Calculated properties

Formula & Space group & Case & Functional & Remark & Result \\
\hline
trigonal ordered Ge0.75Si0.25O2 & P3221 & Cl dopant on an O site (Cl_{O}), Wyckoff 6c, x = 0.19, y = 0.55, z = 0.92, in the chemical potential limit that most favors the defect & r2SCAN with HSE06 band edges & further charges may be stable & defect formation energy at mid-gap 0.93 eV \\
rhombohedral La8GeSe3S4(10-11) surface & R-3m & top layer half a layer of Se2S2, then 4 La & r2SCAN+rVV10 & - & mean surface excess energy per unit area 1.33 J m⁻²; mean direction-averaged surface stress (tensile positive) 0.2 N/m \\
tetragonal BaCuSF (barium copper sulfide fluoride) & P4/nmm & (1 0 2) surface, top layer CuF, then Ba & r²SCAN & - & surface energy γ 0.5 J m⁻² \\
zinc-blende InP & F-43m & Ga on P's site & HSE & - & (0/1-) thermodynamic transition level above the valence band edge 0.77 eV; (0/1-) thermodynamic transition level below the conduction band edge 0.58 eV; (1-/2-) thermodynamic transition level above the valence band edge 1.07 eV; (1-/2-) thermodynamic transition level below the conduction band edge 0.28 eV \\
tetragonal CuAlGeS4 & I-4 & vacancy on the Cu sublattice (V_{Cu}) & DD-RSH-CAM & - & (0/1-) thermodynamic transition level above the valence band edge 1.25 eV; (0/1-) thermodynamic transition level below the conduction band edge 2.42 eV \\
ZrOS & P213 & O vacancy & r2SCAN with HSE06 band edges & further charges may be stable & 0–0 transition energy for electron capture starting from charge state +2 1.84 eV; dFC (electron capture, initial charge state +2) 0.53 eV; mean phonon energy Eph for capture of an electron by the +2 charge state 26 meV; Huang–Rhys factor S (lower bound, electron capture, q = +2) 20.7; classical ΔEb for nonradiative electron capture at charge +2 0.81 eV; PL band maximum ħω_max for radiative capture of a CBM electron in charge state +2 1.31 eV \\
L10 NiPt & P4/mmm & (001) surface, ending in half a plane of Ni over Pt & r²SCAN & - & Ni surface-atom displacement along the outward normal, referenced to the slab center -0.21 Å \\
rhombohedral ordered Mg0.2Cd0.8Te(01-120) surface & R3m & top layer MgCd4Te5, then MgCd4Te5, from the bulk band edges & r2SCAN+rVV10 & - & E_vac − E_VBM 5.6 eV \\